Calculated properties

* delta-MoN [P63mc]: MS2 spin moment of Mo 0.00 μB
* Ge3Mo5 [P63/mcm]: vdW-DF-cx spin moment of Mo 0.00 μB
* monoclinic MoO2 [P21/c]: rVV10 spin moment of Mo 0.00 μB
* Mo3Sb7 [Im-3m]: DFT-HSE06 spin moment of Mo 0.00 μB
* Mo2S3 [P21/m]: optB88-vdW spin moment of Mo 0.00 μB
* Br3Mo [Pmmn]: B3LYP (remark: it relaxed far from the starting structure) spin moment of Mo 2.09 μB
* Mo2N [I41/amd]: optB86b-vdW spin moment of Mo 0.00 μB
* F5Mo [C2/m]: DFT (LDA) spin moment of Mo 0.36 μB
* GaMo4S8 [F-43m]: r2SCAN0 spin moment of Mo 0.23 μB